Simulation summary

The reaction Al* + 3 F* + 2 CF3COOH(g) → AlF(CF3COO)2(g) + 2 HF(g) at the added Al atom (originally bonded to 5 F) on α-AlF3(01-12) carrying one AlF3 adspecies (in-plane supercell area: 1.92 nm2) was studied in RPBE//r2SCAN+rVV10 (remark: r2SCAN+rVV10 missed its lab check on which materials etch), where its total reaction energy per atom removed equals 2.04 eV.
The reaction Hf* + 4 F* + 3 Hhfac(g) → Hf vacancy + HfF(hfac)3(g) + 3 HF(g) at a top Hf atom (originally bonded to 6 F) on (-111) facet of HfF4 (in-plane supercell area: 1.78 nm2) was studied in ωB97M-V//r2SCAN+rVV10 (remark: r2SCAN+rVV10 missed its lab check on which materials etch), where its total reaction energy per atom removed equals 2.19 eV.
The reaction Hf* + 4 F* + 3 H2(g) → Hf vacancy + HfH3F(g) + 3 HF(g) at a top Hf atom (originally bonded to 6 F; already out on the surface, 6.3 Å from its lattice site) on fluorinated monoclinic HfO2(-111), with 18.3 F per nm² (in a rebuilt form of the surface, 1.31 nm² cell) was studied in ωB97M-V//r2SCAN+rVV10 (remark: r2SCAN+rVV10 missed its lab check on which materials etch; the surface has many rebuilt forms, and lower ones may exist; the surface is metastable, as it has a lower form), where its total reaction energy per atom removed equals 9.12 eV.
The reaction Sn* + 4 F* + 2 SiH4(g) → Sn vacancy + SnH2F2(g) + 2 SiH3F(g) at a top Sn atom (originally bonded to 6 F) on (001) facet of SnF4 (in-plane supercell area: 1.65 nm2) was studied in ωB97M-V//r2SCAN+rVV10 (remark: r2SCAN+rVV10 missed its lab check on which materials etch), where its total reaction energy per atom removed equals 2.39 eV.